Computed values

PBEsol predicts that SnC [P3m1] has an electron effective mass of 0.09 electron masses.
PBEsol gives double perovskite Sr₂MgWO₆ [I4/m] (at 20 GPa) a volume of 11.0 Å³ per atom.
r²SCAN gives BiInS₃ [R3c] a hole mass (harmonic mean over directions) of 0.804 m_e.
PBE+D3(BJ) gives ordered LaCl₁.₅I₁.₅ [Amm2] (-0.75% [100] uniaxial strain) (remark: without LO-TO splitting) a highest zone-center phonon of 212 cm⁻¹.
r²SCAN predicts that Si4GeSn3 [Cm] has a density of states within about 0.2 eV of the Fermi level of 0.014 states/eV per atom.
SCAN predicts that BaIn4Si3 [P4/mmm] has a density of states within about 0.2 eV of the Fermi level of 0.426 states/eV per atom.
PBE gives ordered Sc₀.₅Ga₀.₅N [R3̄m] a lowest optical phonon at the zone centre (negative if imaginary) of 126.3 cm⁻¹ and a mean electronic relative permittivity of 9.075.
PBE gives Fe₂Co₃Ag₃ [P4mm] (+1.5% strain along [001], no Poisson relaxation) a density of states within about 0.2 eV of the Fermi level of 0.784 states/eV per atom and a largest spin moment on one atom of 2.881 μB.